Computed values

r2SCAN predicts that cesium copper selenide (Cs4Cu4Se5) in C2/m has a maximum on-site magnetic moment of 0.28 μB, a μ0M of 0.01 T, an abs(P(EF)) of 0.0 % and a ferromagnetic stabilization energy relative to the lowest competing magnetic order of 9 meV per magnetic atom.